Pd2Ag4Au3 (C2/m) | r²SCAN | intraband plasma frequency: 6.29 eV | Fermi velocity v_F (rms): 9.51 ×10⁵ m/s | resistivity–mean free path product (ρλ): 12.8 ×10⁻¹⁶ Ω m² | lowest plasma frequency ω_p: 5.73 eV | highest plasma frequency ω_p in any direction: 6.70 eV | resistivity scaling figure of merit ρλ for the best axis: 11.7 ×10⁻¹⁶ Ω m²
Li2CeHfSe4 (P2/m) | r²SCAN | intraband plasma frequency: 2.53 eV | Fermi velocity v_F (rms): 3.82 ×10⁵ m/s | resistivity–mean free path product (ρλ): 30.7 ×10⁻¹⁶ Ω m² | lowest plasma frequency ω_p: 1.58 eV | highest plasma frequency ω_p in any direction: 3.34 eV | resistivity scaling figure of merit ρλ for the best axis: 19.2 ×10⁻¹⁶ Ω m²
Sr2Pt4In3Ge (P-4m2, #115) | r²SCAN | intraband plasma frequency: 4.26 eV | Fermi velocity v_F (rms): 6.18 ×10⁵ m/s | resistivity–mean free path product (ρλ): 17.4 ×10⁻¹⁶ Ω m² | lowest plasma frequency ω_p: 2.76 eV | highest plasma frequency ω_p in any direction: 4.84 eV | resistivity scaling figure of merit ρλ for the best axis: 13.7 ×10⁻¹⁶ Ω m²
Sc3HfZr (C2/m, #12) | r²SCAN | intraband plasma frequency: 2.53 eV | Fermi velocity v_F (rms): 2.09 ×10⁵ m/s | resistivity–mean free path product (ρλ): 17.3 ×10⁻¹⁶ Ω m² | lowest plasma frequency ω_p: 2.11 eV | highest plasma frequency ω_p in any direction: 3.11 eV | resistivity scaling figure of merit ρλ for the best axis: 11.5 ×10⁻¹⁶ Ω m²
Sr2Au (Pnma) | r²SCAN | intraband plasma frequency: 2.26 eV | Fermi velocity v_F (rms): 2.97 ×10⁵ m/s | resistivity–mean free path product (ρλ): 31.6 ×10⁻¹⁶ Ω m² | lowest plasma frequency ω_p: 1.93 eV | highest plasma frequency ω_p in any direction: 2.60 eV | resistivity scaling figure of merit ρλ for the best axis: 25.6 ×10⁻¹⁶ Ω m²
ScFePt2 (P4/mmm, #123) | r²SCAN | intraband plasma frequency: 4.34 eV | Fermi velocity v_F (rms): 5.74 ×10⁵ m/s | resistivity–mean free path product (ρλ): 16.0 ×10⁻¹⁶ Ω m² | lowest plasma frequency ω_p: 3.11 eV | highest plasma frequency ω_p in any direction: 6.10 eV | resistivity scaling figure of merit ρλ for the best axis: 7.94 ×10⁻¹⁶ Ω m²
Sc2Co3Ga4 (Fmmm, #69) | r²SCAN | intraband plasma frequency: 2.95 eV | Fermi velocity v_F (rms): 3.61 ×10⁵ m/s | resistivity–mean free path product (ρλ): 22.6 ×10⁻¹⁶ Ω m² | lowest plasma frequency ω_p: 2.17 eV | highest plasma frequency ω_p in any direction: 3.68 eV | resistivity scaling figure of merit ρλ for the best axis: 16.0 ×10⁻¹⁶ Ω m²
Zr5SbP2 (I4/mcm) | r²SCAN | intraband plasma frequency: 2.23 eV | Fermi velocity v_F (rms): 2.94 ×10⁵ m/s | resistivity–mean free path product (ρλ): 31.2 ×10⁻¹⁶ Ω m² | lowest plasma frequency ω_p: 2.03 eV | highest plasma frequency ω_p in any direction: 2.58 eV | resistivity scaling figure of merit ρλ for the best axis: 25.0 ×10⁻¹⁶ Ω m²
CoNi9Pt2 (P4/mmm, #123) | r²SCAN | intraband plasma frequency: 5.95 eV | Fermi velocity v_F (rms): 3.65 ×10⁵ m/s | resistivity–mean free path product (ρλ): 6.91 ×10⁻¹⁶ Ω m² | lowest plasma frequency ω_p: 5.94 eV | highest plasma frequency ω_p in any direction: 5.96 eV | resistivity scaling figure of merit ρλ for the best axis: 6.83 ×10⁻¹⁶ Ω m²
WNiRhPt (I-4m2, #119) | r²SCAN | intraband plasma frequency: 4.98 eV | Fermi velocity v_F (rms): 4.89 ×10⁵ m/s | resistivity–mean free path product (ρλ): 10.2 ×10⁻¹⁶ Ω m² | lowest plasma frequency ω_p: 4.83 eV | highest plasma frequency ω_p in any direction: 5.27 eV | resistivity scaling figure of merit ρλ for the best axis: 8.53 ×10⁻¹⁶ Ω m²
Ba2PdZn6 (P-3m1, #164) | r²SCAN | intraband plasma frequency: 4.26 eV | Fermi velocity v_F (rms): 5.28 ×10⁵ m/s | resistivity–mean free path product (ρλ): 15.6 ×10⁻¹⁶ Ω m² | lowest plasma frequency ω_p: 4.12 eV | highest plasma frequency ω_p in any direction: 4.51 eV | resistivity scaling figure of merit ρλ for the best axis: 13.6 ×10⁻¹⁶ Ω m²
CrPt9Al2 (P4/mmm, #123) | r²SCAN | intraband plasma frequency: 3.42 eV | Fermi velocity v_F (rms): 2.73 ×10⁵ m/s | resistivity–mean free path product (ρλ): 12.9 ×10⁻¹⁶ Ω m² | lowest plasma frequency ω_p: 2.68 eV | highest plasma frequency ω_p in any direction: 3.74 eV | resistivity scaling figure of merit ρλ for the best axis: 10.9 ×10⁻¹⁶ Ω m²